Calculated properties

| compound | space group | functional | bulk modulus [GPa] |
|---|---|---|---|
| SrHgSn | P63mc | r2SCAN+rVV10 | 44 |